Calculated properties

Crystal, Space group, Case, Functional, Result
BeCd3S4, P-43m, -0.5% biaxial strain in the (001) plane, BLYP+D3(BJ), "lowest optical-branch frequency at the BZ center (negative for an imaginary mode) 50.45 1/cm; mean high-frequency relative permittivity 5.976; n_avg (long-wavelength limit, mean over directions) 2.445; optical birefringence (extraordinary minus ordinary) 0.009"
GeSnO4, Pmmm, -, DFT-r2SCAN, "lowest optical-branch frequency at the BZ center (negative for an imaginary mode) 91.60 1/cm; directionally averaged lattice thermal conductivity κL at 300 K 15.46 W/(m·K); isotopically pure lattice thermal conductivity κ_pure at 300 K, averaged over x, y and z 15.92 W/(m·K)"
CsKLi₂ZrS₄, P2, -, PET-OMAD-S (machine-learned potential), lowest optical-branch frequency at the BZ center (negative for an imaginary mode) 30.26 1/cm
In₅P₄Sb, Imm2, -, DFT-PBEsol, lowest optical-branch frequency at the BZ center (negative for an imaginary mode) 39.25 1/cm